Computed values

Formula, Symmetry, System, Theory, Result
cubic Cs2PdF6, Fm-3m, +2% uniaxial deformation along [111], DFT (PBEsol), strain energy E_s 0.527 meV/atom; stress along the uniaxial loading direction (positive for tension) 0.368 GPa
NaMgAs, P4/nmm, -1.5% uniaxial strain along [100], DFT (PBEsol), strain energy E_s 1.379 meV/atom; stress along the uniaxial loading direction (positive for tension) -1.145 GPa
TiSnS4, -, "freestanding sheet, biaxially strained in plane by +3%", DFT (PBE), strain energy E_s 15.66 meV/atom; average in-plane stress (tensile positive) 2.127 N/m
cubic Ba2SnTiO6, Fm-3m, (001) in-plane biaxial strain of +2%, PET-OMAD-S (machine-learned potential), strain energy E_s 9.665 meV/atom; mean in-plane normal stress in the tension-positive convention 5.610 GPa
rhombohedral NaLiNb2O6, R3, (0001) in-plane biaxial strain of +3.6%, DFT (PBEsol), strain energy E_s 16.08 meV/atom; mean in-plane normal stress in the tension-positive convention 6.179 GPa
anti-Ruddlesden-Popper Ca4Sb2O, -, (001) in-plane biaxial strain of -1%, PET-OMat-S (machine-learned potential), strain energy E_s 1.701 meV/atom; mean in-plane normal stress in the tension-positive convention -1.060 GPa
tetragonal LaAgSb2, P4/nmm, (100) in-plane biaxial strain of +1.2%, PET-OMAD-S (machine-learned potential), strain energy E_s 1.927 meV/atom; mean in-plane normal stress in the tension-positive convention 1.059 GPa
monoclinic niobium(IV) oxide, C2/m, -1.5% uniaxial deformation along [001], DFT (PBE), strain energy E_s 1.650 meV/atom; stress along the uniaxial loading direction (positive for tension) -2.474 GPa